{"compound": "monoclinic BaSrTi2O6 (barium strontium titanium oxide)", "space_group": "No. 8", "method": "LAK", "remark": "doubtful", "harmonic mean of the directional hole effective masses [m_e]": 1.196}
{"compound": "zincblende AlAs", "space_group": "No. 216", "method": "WC", "harmonic mean of the directional hole effective masses [m_e]": 0.230}
{"compound": "tetragonal PbCdF4 (lead cadmium fluoride)", "space_group": "No. 123", "system": "uniaxially strained by +3% along [110], zero transverse strain", "method": "PW91", "harmonic mean of the directional hole effective masses [m_e]": 2.455}
{"compound": "orthorhombic HfK4CO6", "space_group": "No. 44", "method": "GGA-PBEsol", "remark": "doubtful", "harmonic mean of the directional hole effective masses [m_e]": 7.880}
{"compound": "kesterite SnCu2MgS4", "system": "under uniaxial strain of -0.75% in the [001] direction", "method": "GLLB-SC", "harmonic mean of the directional hole effective masses [m_e]": 0.460}
{"compound": "Hf2ZrTi2S10", "system": "sheet, +1% uniaxial strain in its plane, at right angles to a shortest lattice vector", "method": "GGA-PBEsol", "harmonic mean of the directional hole effective masses [m_e]": 0.192, "strain energy per atom [meV per atom]": 0.685, "in-plane uniaxial stress (+ tensile, − compressive) [N/m]": 0.767}
{"compound": "moschelite (HgI)", "space_group": "I4/mmm", "method": "LDA (VWN)", "harmonic mean of the directional hole effective masses [m_e]": 0.537}
{"compound": "Pb2TiSnO6", "space_group": "Pmm2", "method": "GGA-PBE", "harmonic mean of the directional hole effective masses [m_e]": 0.625}
{"compound": "Pd3Nb2Se8", "space_group": "Pbam", "system": "+2% biaxial strain in the (001) plane, other dimensions held", "method": "GGA-PBEsol", "remark": "doubtful", "harmonic mean of the directional hole effective masses [m_e]": 1.075}
{"compound": "Au8O3S", "space_group": "P-42m", "system": "+1.6% biaxial strain in the (001) plane", "method": "GGA-PBEsol", "harmonic mean of the directional hole effective masses [m_e]": 0.268, "strain energy per atom [meV per atom]": 0.463, "average of the two in-plane principal stresses (tension taken as positive) [GPa]": 0.260}
{"compound": "tetragonal Pb2ZrTiO6 (lead zirconium titanium oxide)", "space_group": "No. 87", "method": "GGA-PBE", "harmonic mean of the directional hole effective masses [m_e]": 0.712}
{"compound": "Sc3InAlN5", "space_group": "Cm", "method": "GGA-PBEsol", "harmonic mean of the directional hole effective masses [m_e]": 0.615}
{"compound": "cubic Na4MoWO8 (sodium molybdenum tungsten oxide)", "space_group": "No. 216", "method": "GGA-PBEsol", "harmonic mean of the directional hole effective masses [m_e]": 5.065}
{"compound": "rhombohedral AlGaScInSe6", "space_group": "No. 146", "method": "GGA-PBEsol", "remark": "doubtful", "harmonic mean of the directional hole effective masses [m_e]": 0.684}
{"compound": "cubic TaBiBa2O6", "system": "uniaxially strained by +1.5% along [001], zero transverse strain", "method": "GGA-PBEsol", "harmonic mean of the directional hole effective masses [m_e]": 0.363}
{"compound": "tetragonal NaAlTe2 (sodium aluminum telluride)", "space_group": "No. 140", "method": "PBE+D4", "remark": "doubtful", "harmonic mean of the directional hole effective masses [m_e]": 0.487}
{"compound": "monoclinic In8Te2Se3S3", "space_group": "No. 6", "system": "(001)-plane biaxial strain: +0.5%", "method": "PBE+D3(BJ)", "harmonic mean of the directional hole effective masses [m_e]": 0.146, "strain energy per atom [meV per atom]": 0.188, "average of the two in-plane principal stresses (tension taken as positive) [GPa]": 0.369}
{"compound": "monoclinic MgZn3Cd2O6 (magnesium zinc cadmium oxide)", "space_group": "No. 8", "system": "(100)-plane biaxial strain: +1%", "method": "GGA-PBE", "harmonic mean of the directional hole effective masses [m_e]": 0.412, "strain energy per atom [meV per atom]": 1.061, "average of the two in-plane principal stresses (tension taken as positive) [GPa]": 1.331}
{"compound": "MoWS2Se2", "space_group": "P-6m2", "method": "GGA-PBE", "harmonic mean of the directional hole effective masses [m_e]": 0.751}
{"compound": "monoclinic HfGe4SiN8", "space_group": "No. 12", "method": "GGA-PBEsol", "harmonic mean of the directional hole effective masses [m_e]": 0.431}
{"compound": "orthorhombic Sr2BiNbO6 (strontium bismuth niobium oxide)", "space_group": "No. 38", "method": "AM05", "remark": "doubtful", "harmonic mean of the directional hole effective masses [m_e]": 2.181}
{"compound": "orthorhombic Ca3SnTi2O9 (calcium tin titanium oxide)", "space_group": "No. 65", "method": "PBE+U", "harmonic mean of the directional hole effective masses [m_e]": 1.150}
{"compound": "Zr3TiO8", "space_group": "P4/mmm", "method": "r²SCAN", "harmonic mean of the directional hole effective masses [m_e]": 0.639}
{"compound": "rhombohedral PbSnI4 (lead tin iodide)", "space_group": "No. 166", "system": "+1.5% (0001) biaxial strain, out-of-plane dimension fixed", "method": "optB88-vdW", "harmonic mean of the directional hole effective masses [m_e]": 1.070, "strain energy per atom [meV per atom]": 2.130, "average of the two in-plane principal stresses (tension taken as positive) [GPa]": 0.501}